{"compound": "MgSiF6", "space_group": "Fm-3m", "method": "PBEsol", "calculated minimum vertical band gap [eV]": 7.473}